[HSE06 ΔSCF on r2SCAN geometries] InGaZnO4 quenched into the amorphous state at 270 K ps⁻¹, In atom (neighbours O at 2.08, 2.09, 2.14, 2.17 and 2.24 Å; nearest metal Ga at 3.04 Å), pristine structure from quench run 8 (remark: not checked against measurements; a learned potential made the glass): In 3d core-level binding energy shift relative to the In average in the defect-free film = 0.58 eV